{"compound": "the reaction MoCl4(g) + 2 SiH4(g) → Mo(s) + 2 SiCl2(g) + 4 H2(g)", "method": "r2SCAN+rVV10//rev-vdW-DF2", "remark": "this method missed its lab check, putting depositions too far uphill", "ΔE_rxn (electronic) [eV]": 1.00, "reaction Gibbs energy at 200 °C with all gaseous species at partial pressures of 1 bar [eV]": -0.92, "reaction Gibbs energy at 300 °C with all gaseous species at partial pressures of 1 bar [eV]": -1.28, "reaction Gibbs energy at 400 °C with all gaseous species at partial pressures of 1 bar [eV]": -1.65}